transition-state theory on optB88-vdW//r2SCAN+rVV10 (no better than guessing on published processes) run on clean W(110) compared with amorphous SiO2 with an OH density of 4.1 nm⁻², initial uptake of HfI4 after the inhibitor 3-hexyne (100 Pa; a layer with a one-molecule gap in each cell wherever it stays), precursor at 10 Pa (remark: r2SCAN+rVV10 missed its lab check on sticking probabilities; first steps on ideal surfaces, not a film's selectivity; one patch of a glass that a learned potential made; the reference surface relaxed to a lower form; the slab has a lower form; this approach missed its lab check on selectivity; uptake on W(110) may be too high) finished: log10 of the uptake rate on W(110) over that on SiO2 (150 °C) = 0.0, log10 of the uptake rate on W(110) over that on SiO2 (250 °C) = -0.5